Within PBEsol on r2SCAN+rVV10 geometries, a free-standing (111) film of 5 cation layers cut from cubic P-43m HfO2 (in-plane lattice relaxed, with areas as cut, bare, held to its symmetry) (remark: not checked against measurements) is found to have an energy of the parent bulk crystal relative to the bulk monoclinic (P21/c) phase of 155.8 meV per cation.
Within r2SCAN on r2SCAN+rVV10 geometries, an isolated slab with 4 metal-atom layers built from bulk P42/nmc Hf0.5Zr0.5O2 in the (110) orientation (indexed on a 3.6 × 3.6 × 5.2 Å cell, Hf and Zr in alternate planes, in-plane lattice relaxed, with areas as cut, bare, held to its symmetry) (remark: not checked against measurements) is found to have an energy of the parent bulk crystal relative to the bulk monoclinic (P21/c) phase of 114.1 meV per cation.
Within HSE06 on r2SCAN+rVV10 geometries, a free-standing (111) slab of polar orthorhombic (Pca21) ZrO2 with 2 cation layers (bulk P along [001], H2O surface density of 4 per 46 Å² on each of the two faces) (remark: not checked against measurements) is found to have an energy of the parent bulk crystal relative to the bulk monoclinic (P21/c) phase of 62.7 meV per cation.